First-principles data

We ran r2SCAN on Na_i in alpha-quartz silica (net spin 1 μB at charge 0 and 0 μB at charge -1, in a metastable form at charge -1) (remark: one charge is never the lowest (negative U); one vibration describes it poorly; from an extrapolated curve; such values missed their lab check) and found that its Huang–Rhys factor in charge state -1, starting from the geometry of charge state 0 is 30.

When the H_i-H_i complex in monoclinic hafnium oxide (net spin 0 μB at charge 0 and 1 μB at charge -1) is calculated with r2SCAN (remark: one charge is never the lowest (negative U); one vibration describes it poorly; one charge would lose its carrier to a band; from an extrapolated curve; such values missed their lab check), the Huang–Rhys factor in charge state -1, starting from the geometry of charge state 0 is 16.